Computed values

With r²SCAN, we obtain for Br_Se (site 1 of 2) in LaIr4Se8 (R-3m) (1 in 16) a substitution energy E_sub of -0.56 eV.